DFT results

Task: estimate the HISS result for Re6AlGe (Pm-3).
Answer: bulk modulus 345 GPa

Q: What does GGA-PBEsol give for TiTaNbRh (F-43m)?
A: The bulk modulus is 204 GPa.

Q: What does HSE12s give for Ba3In2O5Se (P4/mmm)?
A: The bulk modulus is 84 GPa.

Task: estimate the GGA-PBEsol result for ZrNbV4 (F-43m).
Answer: bulk modulus 174 GPa

Task: estimate the GGA-PBEsol result for ZrAgSn (P63mc).
Answer: bulk modulus 112 GPa

Q: What does PET-OMat-S (machine-learned potential) give for Hg4BeSe2Te3 (Imm2)?
A: The bulk modulus is 41 GPa.

Task: estimate the PET-OMat-S (machine-learned potential) result for PbHg4S3Se2 (C2/m).
Answer: bulk modulus 50 GPa

Q: What does GGA-PBEsol give for silver aluminum telluride (AgAlTe2) (P-4m2)?
A: The bulk modulus is 51 GPa.

Task: estimate the rVV10 result for SnSiSe3 (P21/c).
Answer: bulk modulus 23 GPa

Task: estimate the BLYP result for BaPtGa (P-6m2).
Answer: bulk modulus 49 GPa

Task: estimate the r²SCAN result for CsGeH3 (R3m).
Answer: bulk modulus 11 GPa

Q: What does GGA-PBEsol give for GaAlB2As2P2 (Pm)?
A: The bulk modulus is 100 GPa.

Task: estimate the GGA-PBEsol result for CuGaS2 (P63/mmc).
Answer: bulk modulus 77 GPa
In the lab, CuGaS2 (gallite, I-42d) shows a bulk modulus of 96 GPa (isothermal, static compression).

Q: What does SevenNet-l3i5 (machine-learned potential) give for Mg2Si2PSbAs2 (C2)?
A: The bulk modulus is 56 GPa.

Task: estimate the GGA-PBEsol result for CaNiPN (P4/nmm).
Answer: bulk modulus 131 GPa

Q: What does PET-OMat-S (machine-learned potential) give for CdHg3TeSe3 (Cm)?
A: The bulk modulus is 40 GPa.

Task: estimate the GGA-PBEsol result for CsKPdSi2 (P-6m2).
Answer: bulk modulus 20 GPa

Task: estimate the GGA-PBEsol result for SrAu2Sn2 (P21/m).
Answer: bulk modulus 72 GPa

Q: What does PET-MAD-S 1.6 (machine-learned potential) give for Ru2Ge (Immm)?
A: The bulk modulus is 225 GPa.

Q: What does GGA-PBEsol give for HfV3N4 (Pmm2)?
A: The bulk modulus is 320 GPa.

Q: What does HSE give for NbRuIrCo (Pmmm)?
A: The bulk modulus is 306 GPa.

Q: What does GGA-PBEsol give for TiNb2V (F-43m)?
A: The bulk modulus is 164 GPa.

Q: What does MACE-MPA-0 (machine-learned potential) give for TiNb2Cr (P4/mmm) (remark: doubtful: the cell is unstable against strain in DFT)?
A: The bulk modulus is 152 GPa.

Task: estimate the PET-OMAD-S (machine-learned potential) result for GaAlSb2 (P-4m2).
Answer: bulk modulus 48 GPa